formula & space group & method & result \\
\hline
hexagonal RbAu5 & P6/mmm & r²SCAN & width of the hyperbolic energy window 0.31 eV; C*_ab 7; CIELAB lightness 78; color coordinate a* -5; yellowness (b*) 5; plasma energy (minimum over polarisation directions) 4.61 eV \\
NaHg & Fd-3m & r²SCAN & width of the hyperbolic energy window 0.00 eV; C*_ab 10; CIELAB lightness 83; color coordinate a* -10; yellowness (b*) -1; plasma energy (minimum over polarisation directions) 5.45 eV \\
trigonal CaIn7Sn & P3m1 & r²SCAN & width of the hyperbolic energy window 0.00 eV; C*_ab 1; CIELAB lightness 93; color coordinate a* 0.00; yellowness (b*) 1; plasma energy (minimum over polarisation directions) 2.90 eV \\
orthorhombic Mg4Pt5ZnGe5 & Pnma & r²SCAN & width of the hyperbolic energy window 0.00 eV; C*_ab 5; CIELAB lightness 77; color coordinate a* 4; yellowness (b*) 2; plasma energy (minimum over polarisation directions) 3.58 eV \\
tetragonal PdPtZn6 & P4/mmm & r²SCAN & width of the hyperbolic energy window 0.00 eV; C*_ab 2; CIELAB lightness 81; color coordinate a* 1; yellowness (b*) 2; plasma energy (minimum over polarisation directions) 4.86 eV \\
tetragonal Na11Li2Bi & P4/mmm & r²SCAN & width of the hyperbolic energy window 0.00 eV; C*_ab 3; CIELAB lightness 93; color coordinate a* 0.00; yellowness (b*) 3; plasma energy (minimum over polarisation directions) 3.37 eV \\
cubic Li2PtTe & F-43m & r2SCAN+rVV10 & width of the hyperbolic energy window 0.00 eV; C*_ab 3; CIELAB lightness 65; color coordinate a* -2; yellowness (b*) -2; plasma energy (minimum over polarisation directions) 2.02 eV \\
PbNbS2 & P63/mmc & r²SCAN & width of the hyperbolic energy window 0.16 eV; C*_ab 6; CIELAB lightness 68; color coordinate a* -5; yellowness (b*) -2; plasma energy (minimum over polarisation directions) 2.05 eV \\
6R-CaGe2 & R-3m & r²SCAN & width of the hyperbolic energy window 0.00 eV; C*_ab 5; CIELAB lightness 75; color coordinate a* -2; yellowness (b*) -5; solar absorptivity of a planar surface 56 % \\
orthorhombic YBiTe6 & Amm2 & r2SCAN+rVV10 & width of the hyperbolic energy window 1.03 eV; C*_ab 4; CIELAB lightness 80; color coordinate a* 4; yellowness (b*) -1; plasma energy (minimum over polarisation directions) 0.32 eV \\
YMgAl & P-62m & r²SCAN & width of the hyperbolic energy window 0.00 eV; C*_ab 6; CIELAB lightness 83; color coordinate a* -4; yellowness (b*) 5; plasma energy (minimum over polarisation directions) 1.46 eV \\
orthorhombic CaAgCd & Pnma & r²SCAN & width of the hyperbolic energy window 0.00 eV; C*_ab 2; CIELAB lightness 89; color coordinate a* 0.00; yellowness (b*) 2; plasma energy (minimum over polarisation directions) 4.44 eV \\